Computed values

crystal	space group	system	method	remark	surface energy γ [J m-2]
PtTl2	P63/mmc	(10-11) surface	DFT (r2SCAN)	perhaps lowered by a distortion	0.19
inverse spinel Mg<sub>2</sub>TiO<sub>4</sub>	Imma	(110)-oriented surface	DFT-PBEsol	-	1.04